First-principles data

[PBEsol] CdMg5SSe5 (space group P3m1): Hill shear modulus = 14.90 GPa, VRH Young's modulus = 40.67 GPa, elastic stiffness constant C11 = 71.91 GPa, elastic stiffness constant C12 = 42.88 GPa, elastic stiffness constant C13 = 37.09 GPa
[PET-MAD-S 1.6 (machine-learned potential)] ScInS2 (space group P-3m1): Hill shear modulus = 20.03 GPa, VRH Young's modulus = 52.52 GPa, elastic stiffness constant C11 = 87.38 GPa, elastic stiffness constant C12 = 22.47 GPa, elastic stiffness constant C13 = 24.47 GPa, elastic stiffness constant C33 = 99.92 GPa
[PET-OMat-S (machine-learned potential)] CdMg5Te6 (space group P3m1): Hill shear modulus = 9.30 GPa, VRH Young's modulus = 25.42 GPa, elastic stiffness constant C11 = 47.38 GPa, elastic stiffness constant C12 = 25.15 GPa, elastic stiffness constant C13 = 21.97 GPa, elastic stiffness constant C33 = 51.38 GPa
[MACE-MPA-0 (machine-learned potential)] NaScTe2 (space group R-3m), in the unit cell of NaLuTe2: Hill shear modulus = 16.16 GPa, VRH Young's modulus = 39.43 GPa, elastic stiffness constant C11 = 56.64 GPa, elastic stiffness constant C12 = 12.21 GPa, elastic stiffness constant C13 = 11.09 GPa, elastic stiffness constant C33 = 34.61 GPa
[PET-MAD-S 1.6+D3(BJ) (machine-learned potential)] CsKTl2Se4 (space group I4): Hill shear modulus = 12.02 GPa, VRH Young's modulus = 30.51 GPa, highest Γ-point phonon frequency of the simulation cell = 196.3 cm-1, E − E(I422 order, 100% unlike pairs) = -3.438 meV atom⁻¹, ν (Hill average) = 0.270, longitudinal wave velocity of the polycrystalline aggregate = 2.534 km s⁻¹
[EAM (force field)] MoPt5 (space group P-62m): Hill shear modulus = 49.58 GPa, VRH Young's modulus = 139.2 GPa, elastic stiffness constant C11 = 343.1 GPa, elastic stiffness constant C12 = 228.0 GPa, elastic stiffness constant C13 = 175.9 GPa, elastic stiffness constant C33 = 328.1 GPa
[SevenNet-0 (machine-learned potential)] W4GaTe4Se4 (space group F-43m): Hill shear modulus = 17.38 GPa, VRH Young's modulus = 48.47 GPa, elastic stiffness constant C11 = 95.29 GPa, elastic stiffness constant C12 = 67.38 GPa, elastic stiffness constant C44 = 20.12 GPa, ν (Hill average) = 0.395
[PET-OMAD-S (machine-learned potential)] ordered W0.5Mo0.5NbAs2 (space group Pmm2): Hill shear modulus = 92.45 GPa, VRH Young's modulus = 235.6 GPa, ν (Hill average) = 0.274, longitudinal wave velocity of the polycrystalline aggregate = 5.543 km s⁻¹, polycrystalline transverse sound velocity = 3.092 km s⁻¹, ΘD (elastic) = 403.2 K